First-principles data

| compound | space group | system | functional | remark | result |
|---|---|---|---|---|---|
| monoclinic HfO2 | P21/c | La on Hf's site next to Lu on Hf's site, charge -1, spin 1/2, about C1 symmetry | PBEsol on HSE06 geometries | this charge is never the stable one | total spin population on the Hf atoms -0.01 electrons; total spin population on the La atoms 0.04 electrons; total spin population on the Lu atoms 0.01 electrons; total spin population on the O atoms 0.96 electrons |
| cluster of 6 Mn atoms on α-cristobalite SiO2(101) with 4.9 surface F per nm² | - | lowest-energy structure found, unreacted with the surface | PBEsol | the same calculation in r2SCAN+rVV10 missed its lab check; rests on an intact structure that is metastable against reacting with the surface; its magnetic state differs between methods | binding energy per atom relative to isolated adatoms (positive = bound) 2.02 eV; binding energy of one atom to the rest of the adsorbed cluster, relative to an isolated adatom (positive if bound) 3.02 eV; Eb = (E_slab + n E_atom − E_cluster/slab)/n 2.08 eV; fragmentation energy into adsorbed clusters of 4 and 2 atoms 4.68 eV; fragmentation energy into adsorbed clusters of 3 and 3 atoms 4.39 eV |
| SiH2Cl2 on hydroxylated α-Al2O3 (0001) with 5.1 on-top OH and 5.1 bridging OH groups per nm² | - | intact molecule, surface coverage 0.73 nm^-2 | ωB97M-V//r²SCAN+rVV10 | not checked against measurements; at best metastable, as a reacted form is lower in r2SCAN+rVV10 | adsorption energy (negative if bound) -0.60 eV |
| reaction Ru(cymene)(chd)* → Ru(cymene)* + chd* on Ru(10-11) | - | chd: 1,3-cyclohexadiene, cymene: p-cymene | harmonic transition-state theory on RPBE//rev-vdW-DF2 | the path may rise further; only an estimate, as no saddle converged | base-10 logarithm of the per-site reverse rate constant in s⁻¹ at 300 °C and unit coverages -22.1; common logarithm of the reaction probability per molecule striking the surface from the gas at 300 °C -21.3 |
| the reaction MoF5* → MoF4* + F* on Mo(110) precovered with 10.7 O per nm² | - | 1.12 nm² cell | r²SCAN+rVV10//rev-vdW-DF2 | the same calculation in rev-vdW-DF2 missed its lab check on clean surfaces' barriers; the layer rearranges into a higher form than its reference, and a lower one may exist; an adsorbed state may be short-lived; it may split as it lands; the layer has a lower arrangement that the search missed; the barrier may be too high, as the path starts above the reactants' lowest state | forward activation barrier from the adsorbed reactant 1.11 eV |
| a-Ga2O3 | - | hydroxyl's O at interstitial H (charge +1) | r²SCAN ΔSCF | a learned potential made the glass; some sites include a lasting rearrangement of the glass | 1σ width of the O 1s core-level shift (CLS) distribution for 31 sites 0.34 eV |